We ran r²SCAN+rVV10 on a Se atom (bonded to 2 H, and to Ir of the surface) of intact adsorbed H2Se on O-covered Ir(111) (0.25 ML, fcc sites, 2×2) (θ = 0.98 nm⁻²) and found that its bond length Se-H is 1.48 Å, its bond length Se-Ir (to the surface) is 2.46 Å and its height above the adsorbate-free surface's top heavy atom is 1.3 Å.